Simulation summary

| compound | case | method | remark | change in the electrostatic potential rise from the vacuum below to the vacuum above [mV] | switchable out-of-plane polarization P_2D (half the absolute change in dipole per area) [pC/m] |
|---|---|---|---|---|---|
| antiparallel bilayer of MgCl$_2$ on GaS sliding from AbbA BaC to AbbA CbA stacking | bottom-up stacking notation, uppercase anions, strained into a commensurate 1×1 cell | HSE06-D3(BJ) on r²SCAN+rVV10 geometries | not checked against measurements | 15.4 | 0.068 |
| a bilayer of α-In2Se3-type Al2Se3 (fourfold side down) on α-In2Se3-type Al2Se3 (fourfold side up) sliding from AcBbA BcCaB to AcBbA CaAbC stacking | sites lettered from the bottom, anions in capitals | HSE06-D3(BJ) on r²SCAN+rVV10 geometries | not checked against measurements | -12.8 | 0.056 |
| AbBcBbA BcCaCcB → AbBcBbA CaAbAaC interlayer slide in parallel bilayer MoSi$_2$N$_4$ | in-plane lattice strained -2% along both axes, site letters run upward, cations lowercase and anions uppercase | HSE06-D3(BJ) on r²SCAN+rVV10 geometries | not checked against measurements | -198.6 | 0.879 |